Computed values

Ba1 Lu2 Se4 in Fd-3m, no. 227 by MACE-MPA-0 (machine-learned potential) -> formation energy -1.81 eV per atom
TlFeS2 in C2/m by SCAN (remark: not the ground state; doubtful: it includes the strain energy of another functional's geometry) -> formation energy -0.34 eV per atom